BiCoPtO6 (bismuth cobalt platinum oxide) (P-31c, #163)
functional: r²SCAN+U
plasma frequency ωp: 1.42 eV
r.m.s. Fermi speed: 1.58 ×10⁵ m/s
product of resistivity and mean free path: 53.3 ×10⁻¹⁶ Ω m²
minimum unscreened plasma frequency: 1.30 eV
ωp,max: 1.63 eV
resistivity scaling figure of merit ρλ for the best axis: 39.9 ×10⁻¹⁶ Ω m²